Computed values

With r2SCAN meta-GGA, we obtain for FeCoAu2 (P4/nmm) (remark: the magnetic order is undecided) a largest atomic moment of 3.16 μB, a magnetisation of 1.00 T, a size of the spin polarisation at Fermi level of 36 % and a lead of parallel spins over the best other order of 0.0 meV per magnetic atom.
With r2SCAN meta-GGA, we obtain for HfNbFe3Rh (R3m) a largest atomic moment of 2.64 μB, a magnetisation of 0.00 T, a size of the spin polarisation at Fermi level of 0.00 % and a lead of parallel spins over the best other order of -45 meV per magnetic atom.
With r2SCAN meta-GGA, we obtain for CaYCo2C2 (P-4m2) a largest atomic moment of 1.50 μB, a magnetisation of 0.00 T, a size of the spin polarisation at Fermi level of 0.00 % and a lead of parallel spins over the best other order of -66 meV per magnetic atom.
With r2SCAN meta-GGA, we obtain for Pd9Te (P4/nmm) (remark: the magnetic order is undecided) a largest atomic moment of 0.45 μB, a magnetisation of 0.00 T, a size of the spin polarisation at Fermi level of 0.00 % and a lead of parallel spins over the best other order of 0.0 meV per magnetic atom.
Calculations on Mn5Fe2S8 (P2) with r2SCAN meta-GGA yield a largest atomic moment of 4.13 μB, a magnetisation of 0.18 T and a lead of parallel spins over the best other order of -303 meV per magnetic atom.
Calculations on FeNbO2F4 (P2_1) with r²SCAN+U+rVV10 yield a largest atomic moment of 4.07 μB, a magnetisation of 0.00 T and a lead of parallel spins over the best other order of -93 meV per magnetic atom.
Calculations on MnHf2MoN2 (P4mm) with r2SCAN meta-GGA (remark: the magnetic order is undecided) yield a largest atomic moment of 2.30 μB, a magnetisation of 0.00 T, a size of the spin polarisation at Fermi level of 0.00 % and a lead of parallel spins over the best other order of -1 meV per magnetic atom.
Calculations on MnAl2 (C2/c) with r2SCAN meta-GGA yield a largest atomic moment of 2.85 μB, a magnetisation of 0.00 T, a size of the spin polarisation at Fermi level of 0.00 % and a lead of parallel spins over the best other order of -106 meV per magnetic atom.
With HSE06 hybrid DFT, we obtain for Fe2MoO6 (Cmc2_1) a largest atomic moment of 3.70 μB, a magnetisation of 0.00 T and a lead of parallel spins over the best other order of -170 meV per magnetic atom.
With r2SCAN meta-GGA, we obtain for CoBeSi (P4/nmm) (remark: the magnetic order is undecided) a largest atomic moment of 0.25 μB, a magnetisation of 0.10 T, a size of the spin polarisation at Fermi level of 17 % and a lead of parallel spins over the best other order of 2 meV per magnetic atom.
With r2SCAN meta-GGA, we obtain for NdCuMnTe3 (Cmcm) (remark: 4f moments left out) a largest atomic moment of 4.44 μB, a magnetisation of 0.00 T and a lead of parallel spins over the best other order of -14 meV per magnetic atom.
With r²SCAN+U, we obtain for AgV2O5 (Pnma) a largest atomic moment of 0.66 μB, a magnetisation of 0.00 T and a lead of parallel spins over the best other order of -4 meV per magnetic atom.
Calculations on Ac2Cu2O5 (P42/m) with r²SCAN+U yield a largest atomic moment of 0.60 μB, a magnetisation of 0.00 T and a lead of parallel spins over the best other order of -19 meV per magnetic atom.
With r2SCAN meta-GGA, we obtain for Ga2NbO5 (P-1) (remark: the magnetic order is undecided) a largest atomic moment of 0.05 μB, a magnetisation of 0.01 T, a size of the spin polarisation at Fermi level of 10 % and a lead of parallel spins over the best other order of 1 meV per magnetic atom.
With r²SCAN+rVV10, we obtain for Cs3Eu2Cl9 (P-3m1) (remark: the magnetic order is undecided) a largest atomic moment of 6.11 μB, a magnetisation of 0.31 T and a lead of parallel spins over the best other order of -1 meV per magnetic atom.
Calculations on Mg2CoSe3 (Cmc2_1) with r²SCAN+rVV10 yield a largest atomic moment of 2.38 μB, a magnetisation of 0.00 T and a lead of parallel spins over the best other order of -37 meV per magnetic atom.
With r2SCAN meta-GGA, we obtain for HfFeCu2 (P-4m2) (remark: the magnetic order is undecided) a largest atomic moment of 2.41 μB, a magnetisation of 0.36 T, a size of the spin polarisation at Fermi level of 0.00 % and a lead of parallel spins over the best other order of 0.0 meV per magnetic atom.
Calculations on Co2GeO5 (Pnma) with r²SCAN+U yield a largest atomic moment of 2.78 μB, a magnetisation of 0.52 T and a lead of parallel spins over the best other order of 4 meV per magnetic atom.
With r2SCAN meta-GGA, we obtain for MnPdGe2 (P2_1/m) a largest atomic moment of 3.14 μB, a magnetisation of 0.00 T, a size of the spin polarisation at Fermi level of 0.00 % and a lead of parallel spins over the best other order of -82 meV per magnetic atom.
With r2SCAN meta-GGA, we obtain for VRhGa2 (P-3m1) a largest atomic moment of 1.86 μB, a magnetisation of 0.00 T, a size of the spin polarisation at Fermi level of 0.00 % and a lead of parallel spins over the best other order of -120 meV per magnetic atom.
Calculations on Ru2IrO7 (C2/c) with r²SCAN+rVV10 yield a largest atomic moment of 0.87 μB, a magnetisation of 0.00 T, a size of the spin polarisation at Fermi level of 0.00 % and a lead of parallel spins over the best other order of -81 meV per magnetic atom.
Calculations on Ni2InAlO5 (Cm) with r²SCAN+U yield a largest atomic moment of 1.71 μB, a magnetisation of 0.06 T and a lead of parallel spins over the best other order of -50 meV per magnetic atom.
Calculations on Zr3Co2Ni2Sn3 (I-4m2) with DFT (PBEsol) (remark: the magnetic order is undecided) yield a largest atomic moment of 1.28 μB, a magnetisation of 0.00 T, a size of the spin polarisation at Fermi level of 0.00 % and a lead of parallel spins over the best other order of -1 meV per magnetic atom.
Calculations on Ti2NbCr3Ge3 (Amm2) with r2SCAN meta-GGA yield a largest atomic moment of 2.51 μB, a magnetisation of 0.47 T, a size of the spin polarisation at Fermi level of 43 % and a lead of parallel spins over the best other order of 156 meV per magnetic atom.
Calculations on MgRuO4 (I41md) with r2SCAN meta-GGA (remark: the magnetic order is undecided) yield a largest atomic moment of 0.90 μB, a magnetisation of 0.36 T and a lead of parallel spins over the best other order of 1 meV per magnetic atom.
With r²SCAN+rVV10, we obtain for Co5Al2Te3 (P-3m1) (remark: the magnetic order is undecided) a largest atomic moment of 2.12 μB, a magnetisation of 0.20 T, a size of the spin polarisation at Fermi level of 10 % and a lead of parallel spins over the best other order of 0.0 meV per magnetic atom.
Calculations on RuSb2O6 (P4_2/mnm) with r2SCAN meta-GGA (remark: the magnetic order is undecided) yield a largest atomic moment of 0.14 μB, a magnetisation of 0.02 T and a size of the spin polarisation at Fermi level of 86 %.
With r2SCAN meta-GGA, we obtain for MgNb3Fe8 (P3m1) (remark: the magnetic order is undecided) a largest atomic moment of 2.56 μB, a magnetisation of 1.13 T and a size of the spin polarisation at Fermi level of 30 %.
Calculations on MgW2O6 (Pbcn) with r²SCAN+U (remark: the magnetic order is undecided) yield a largest atomic moment of 0.39 μB, a magnetisation of 0.23 T and a lead of parallel spins over the best other order of 0.0 meV per magnetic atom.
With r2SCAN meta-GGA, we obtain for Fe2P3O10Cl (Pmn2_1) a largest atomic moment of 3.85 μB, a magnetisation of 0.00 T and a lead of parallel spins over the best other order of -17 meV per magnetic atom.
With r²SCAN+rVV10, we obtain for V3As2Se3 (P-1) a largest atomic moment of 1.70 μB, a magnetisation of 0.00 T, a size of the spin polarisation at Fermi level of 0.00 % and a lead of parallel spins over the best other order of -18 meV per magnetic atom.
With r2SCAN meta-GGA, we obtain for SrCa2In2N4 (C2/m) a largest atomic moment of 0.22 μB, a magnetisation of 0.00 T, a size of the spin polarisation at Fermi level of 0.00 % and a lead of parallel spins over the best other order of -23 meV per magnetic atom.